| crystal | case | functional | average Si–O bond length over 3 bonds to the defect Si [angstrom] |
|---|---|---|---|
| bixbyite yttria | defect pair of substitutional Zr on the Y site and substitutional Si on the Y site, charge 0, C1 symmetry | RPBE at r2SCAN's lattice | 1.716 |